Calculated properties

MACE-MPA-0 (machine-learned potential) predicts that LaPtNi₃Pd in Imma, #74 (remark: doubtful: the cell and its end members may not have kept one structure) has a ΔE_mix vs. Cmmm LaPtPd₄ and Cmmm LaPtNi₄ of 19.29 meV/atom.